{"compound": "TiV₂TaC₄", "space_group": "No. 10", "method": "DFT (r2SCAN)", "formation energy from the elements [eV per atom]": -0.7}
{"compound": "C₂F₃N", "space_group": "No. 14", "system": "under an applied pressure of 1.5 GPa", "method": "HSE06+D3(BJ)", "calculated bandgap energy [eV]": 8.6}